Calculated properties

Calculations on Pt₂VTe₂ (P2₁/m, monoclinic) with the learned potential PET-OMATPES, at its own relaxed structure and not DFT's yield a MLIP-relaxed volume of 23.84 Å3/atom, an E_f (MLIP energies, MLIP-relaxed geometries) of -0.338 eV atom⁻¹ and a machine-learned force field energy above the hull of competing phases at MLFF-optimised geometries of 200 meV/atom.
Calculations on Tl6Se2S (P-3) with HSE06+D3 yield a cell volume per atom of 28.8 Å3/atom.
Calculations on Y2CoVN4 (P-1) with r2SCAN yield a largest atomic magnetic moment of 1.50 μB, a net magnetization of 0.00 T, a Fermi-level spin polarization magnitude of 0.00 % and a lowest energy among non-FM spin configurations, referenced to FM of -29 meV per magnetic atom.
With r2SCAN, we obtain for the Ag₂(NO₃)F (303̄1) surface (P6̄m2, hexagonal) (remark: perhaps lowered by a distortion) a surface formation energy of 0.08 J/m^2.
Calculations on Sr2TeO5 (I-4) with r2SCAN yield a magnetic moment per atom of 0.00 Bohr magnetons per atom.
Calculations on the ordered LaBeGe₀.₅Si₀.₅ (101̄2) surface (P6₃mc, hexagonal) with PBEsol yield a surface formation energy of 1.39 J/m^2.
Calculations on CaZrO (P3m1) with r2SCAN yield a heat of formation of -1.97 eV atom⁻¹.
With HSE06, we obtain for Tl₂YAuS₃ (C2/c, monoclinic) a theoretical bandgap energy of 0.75 eV.
With HSE06, we obtain for SmBiMn₂Si₂O₁₀ (C2, monoclinic) a mean AM spin splitting at the HSE06 level of 0.053 eV.
With r2SCAN, we obtain for Zr₂MoN₃ (Cmcm, orthorhombic) a heat of formation of -1.41 eV atom⁻¹.
With r2SCAN+rVV10, we obtain for NaHg₄SbTe₃ (I4̄c2, tetragonal) a theoretical bandgap energy of 0.00 eV.
Calculations on WGa₉ (Cmme, orthorhombic) with r2SCAN yield a cell volume per atom of 20.2 Å3/atom.